Calculated properties

silanol-terminated SiO2 (α-cristobalite, (101) face) with 4.9 single ≡Si–OH sites per nm², O atom (in C9H17N2O3Zr; bonded to H and O; accepting an H bond from O, donating an H bond to O) of the adsorbed product of the step O-Zr(C5H5)(NMe2)2* + O3 → O-Zr(C5H5)(NMe2)(NMeCH2-OOOH)* (earlier: ZrCp(NMe2)3 binds at O-H and loses NMe2 as HNMe2), 0.61 nm⁻² coverage
functional: r2SCAN on r2SCAN+rVV10 geometries
remark: the product may have lower forms; less sure, as electrons probably drifted into a level that the hole pulls down
QTAIM charge of O in the presence of the core hole, including the hole's charge: -0.37 e
Bader electrons gained by the adsorbate upon core-hole creation (overestimates the charge transfer): 0.11

monoclinic hafnium(IV) oxide, F–H defect pair (F_O–H_i), charge 0, on the O site with 3 Hf at 2.04 to 2.14 Å, atom: O with 4 Hf at 2.07 to 2.27 Å, 3.9 Å from the defect
functional: DFT (r2SCAN)
QTAIM atomic charge of O in the ground state: -1.34 e
Bader charge difference Δq of O (defective minus pristine crystal): 0.01 e

corundum (aluminum(III) oxide), Cl–vacancy defect pair (ClO–VO), defect charge of +1
functional: DFT (r2SCAN)
O Bader charge (one atom, 3.6 Å from the defect center): -1.67 e
O Bader charge (one atom, 4.0 Å from the defect center): -1.66 e
O Bader charge (one atom, 4.1 Å from the defect center): -1.67 e